| compound | space group | system | method | result |
|---|---|---|---|---|
| kesterite-type Cu2ZnSnSe4 | - | +1% (100) biaxial strain | vdW-DF3-opt1 | softest optical mode frequency at q = 0 (negative if unstable) 56.71 1/cm |
| Mg4RhCu | P4/mmm | - | SevenNet-l3i5 (machine-learned potential) | formation energy per atom -0.25 eV per atom |
| Zr3V3SiAs2 | P-62m, #189 | - | PBEsol+SOC | average DOS within approximately ±0.2 eV of the Fermi level 0.695 states/eV per atom; highest spin magnetic moment among all atomic sites 1.029 μB; maximum magnitude of the site-projected orbital moment 0.019 μB |
| cadmium oxide CdO | Cmc21, #36 | - | r2SCAN | Hill-averaged shear modulus GH 15.58 GPa; polycrystalline Young's modulus (Hill) 44.46 GPa; Γ-point frequency of the computational cell's topmost phonon branch 476.2 1/cm; Poisson's ratio (Hill) 0.427; longitudinal wave speed cL in a polycrystal 4.347 km s⁻¹; S-wave velocity of the polycrystalline material 1.551 km s⁻¹ |